Simulation summary

Q: What does PBE0-D3(BJ)//ωB97X-D3(BJ) give for the gas-phase ion-pair formation e⁻ + GaCpCl2 → GaCl2⁻ + Cp⁺ + e⁻ (remark: not checked against measurements)?
A: The E_th (thermochemical, 0 K) is 7.84 eV.

Q: What does r2SCAN-D4//ωB97X-D3(BJ) give for the gas-phase DEA channel IrO(OH) + e⁻ → IrO⁻ + OH (remark: not checked against measurements)?
A: The E_th (thermochemical, 0 K) is 2.43 eV.